{"formula": "SiF adlayer on the Si-terminated NiSi2(111) surface", "case": "surface cell area 1.15 nm²", "xc": "rev-vdW-DF2", "remark": "not checked against measurements; the surface itself rearranges", "E_f/adsorbate (mean) at 11.3 per nm², gas references HF, SiH4 and H2 [eV]": -1.17}
{"formula": "clean AlAs(001)-c(4×4)β", "case": "reaction 2 As (top layer) → As2(g) + a dimer vacancy (desorption of a group V dimer) at the two atoms of one dimer (bare As and bare As), the dimer is the middle one of its block, 1.28 nm² cell", "xc": "r2SCAN+rVV10", "remark": "not checked against measurements; for the first to leave a perfect terrace", "energy of reaction to the separated products [eV]": 4.51}
{"formula": "gas-phase ion-pair formation e⁻ + HfCpBr2 → HfBr2⁺ + Cp⁻ + e⁻", "xc": "B2GP-PLYP-D3(BJ)//ωB97X-D3(BJ)", "remark": "not checked against measurements", "thermochemical threshold Eth(0 K) [eV]": 10.33}
{"formula": "YAl3N4", "sg": "Cm", "case": "La on the Y site (La_Y), chemically ordered alloy, growth conditions giving the lowest formation energy, Δμ(La) = -2.05 eV, Δμ(Y) = -2.89 eV with respect to elemental La and Y", "xc": "r2SCAN with HSE06 band edges", "remark": "the host itself is unstable; the chemical potentials are unsure; the defect may not keep this charge in a larger cell; not checked against measurements", "formation energy at the VBM for charge state -1 [eV]": 5.44}
{"formula": "amorphous SiO2 with 4.1 OH per nm²", "case": "etch step (*O)3SiF + MeOH(g) → (*O)2SiF(OCH3) + *OH (MeOH breaking the Si-O back bond), at the Si that starts bonded to F at 1.58, O at 1.60, O at 1.61 and O at 1.63 Å, whose 1.63 Å bond breaks, 1.45 nm² cell", "xc": "transition-state theory on rev-vdW-DF2//r2SCAN+rVV10", "remark": "r2SCAN+rVV10 missed its lab check on barriers; one patch of a glass that a learned potential made; one site of one small amorphous model; the reference surface relaxed to a lower form; the surface is metastable, as it has a lower form", "log₁₀[r(1 Torr, 25 °C)/s⁻¹] for reaction from the gas phase (r per free site)": -10.3, "log₁₀[r(1 Torr, 250 °C)/s⁻¹] for reaction from the gas phase (r per free site)": -5.4, "log₁₀[r(1 Torr, 600 °C)/s⁻¹] for reaction from the gas phase (r per free site)": -2.6, "log base 10 of the per-second reaction rate constant of the adsorbed species at 25 °C": -8.8, "log base 10 of the per-second reaction rate constant of the adsorbed species at 250 °C": 0.3, "log base 10 of the per-second reaction rate constant of the adsorbed species at 600 °C": 5.1}
{"formula": "alpha-gallia", "sg": "R-3c", "case": "Zn on the Ga site (Zn_Ga), defects of charge -1 at 1×10²⁰ cm⁻³, no scattering by free electrons or holes, mean over crystal directions", "xc": "r2SCAN + T-matrix and Boltzmann transport", "remark": "this method missed its lab check on dopants that give free carriers; the defect's scattering is probably a little low", "300 K lattice thermal conductivity with phonon MFPs boundary-limited to 20 nm [W/(m K)]": 5.82, "300 K lattice thermal conductivity with phonon MFPs boundary-limited to 100 nm [W/(m K)]": 9.03, "300 K lattice thermal conductivity with phonon MFPs boundary-limited to 1000 nm [W/(m K)]": 13.4}
{"formula": "a regular Si-O bond near the interface of nitrided SiO2 on Si(001)", "case": "0.9 Å into the amorphous SiO2 from interface 1, total charge 0, reaction: among the atoms of Si-O + H2, a step that breaks H-H and forms Si-H and O-H", "xc": "r2SCAN+rVV10", "remark": "one path at one site in one model; a more direct path may be much lower; a higher saddle may be missing; not checked against measurements", "ETS relative to neutral site + H2(g) [eV]": 2.82}
{"formula": "gas-phase reaction ZrCl3(OEt) → ZrHCl3 + MeCHO", "xc": "CCSD(T)//PBE0-D3(BJ)", "remark": "not checked against measurements", "reaction enthalpy at 298 K [kJ/mol]": 272.3}
{"formula": "(001)-oriented polar orthorhombic Hf0.5Zr0.5O2 (space group Pca2_1) between short-circuited (110)-oriented molybdenum electrodes", "case": "sharp-interface monodomain model, 6 cation planes, ordered alloy supercell, Mo (bcc, Im-3m) strained to the film's in-plane cell, cubic fluorite reference for P", "xc": "RPBE on r2SCAN+rVV10 geometries", "remark": "the same calculation in r2SCAN+rVV10 missed its lab check; the film is so thin that its interfaces distort its middle; includes any change in the interface's bonding", "Φn(P away from electrode) − Φn(P toward electrode) [eV]": 0.14}
{"formula": "zinc-blende SiGe", "case": "complex of P on the Si site and the H interstitial (P_Si–H_i), chemically ordered alloy, defect charge 0, point group C_3v", "xc": "PBEsol at r2SCAN's lattice", "remark": "may depend on the cell's size and k-points", "P-H bond distance at the defect site [angstrom]": 1.534}
{"formula": "bare (0001)-oriented ruthenium surface", "case": "C atom (in C8H20N2Si; bonded to 3 H and C; C-C 1.53 Å; one of 3 alike) of reacted SiH2(NHtBu)2 (split into C8H21N2Si (on Ru) and H (on Ru)), coverage 0.63 × 10¹⁴ cm⁻²", "xc": "RPBE ΔSCF on r2SCAN+rVV10 geometries", "remark": "not checked against measurements; other products may be lower; a charge-transfer final state, so the main line may lie higher", "core-level C 1s binding-energy shift (relative to C bonded to 3 H and C in gaseous SiH2(NHtBu)2, after adding the adsorbate-free surface's work function) [eV]": -0.44}
{"formula": "gas-phase reaction AlCl2(NHiPr) → AlCl2(NH2) + propene", "xc": "transition-state theory on ωB97M-V//PBE0-D3(BJ)", "remark": "not checked against measurements", "log10 of the first-order rate coefficient at the high-pressure limit, in s⁻¹, at 200 °C": -21.5, "log10 of the first-order rate coefficient at the high-pressure limit, in s⁻¹, at 300 °C": -15.4, "log10 of the first-order rate coefficient at the high-pressure limit, in s⁻¹, at 400 °C": -11.0}
{"formula": "gaseous ZnFCl", "case": "name: chlorofluorozinc", "xc": "ωB97X-D3(BJ)", "Zn Hirshfeld charge [e]": 0.64, "F Hirshfeld charge [e]": -0.37, "Cl Hirshfeld charge [e]": -0.27}
{"formula": "tetragonal (P42/nmc) ZrO2 with C on 6.25% of the cation sites", "case": "stress-free, one quasi-random Zr30C2O64 cell", "xc": "HSE", "remark": "the same calculation in r2SCAN+rVV10 missed its lab check; the tetragonal cell is distorted, and is tetragonal only on average", "direction-averaged clamped-strain static permittivity": 28.4, "smallest principal value of εr^S (static)": 22.4, "intermediate principal value of the clamped static dielectric tensor": 30.7, "largest principal static dielectric constant at fixed strain": 32.0}
{"formula": "NiAl (nickel monoaluminide)", "sg": "Pm-3m", "case": "Fe on the Ni site (Fe_Ni)", "xc": "RPBE on r2SCAN geometries", "remark": "not checked against measurements", "E_sol(Fe), μ_Fe = E_bulk(Fe), μ_Ni = E_bulk(Ni) [eV]": 0.70}
{"formula": "zinc blende Al0.75Sc0.25N with Lu on 8.33% of the cation sites", "case": "stress-free, one quasi-random Al32Sc12Lu4N48 cell", "xc": "HSE06 on r2SCAN+rVV10 geometries", "remark": "this method missed its lab check", "calculated band gap Eg (counting any defect levels) [eV]": 3.92}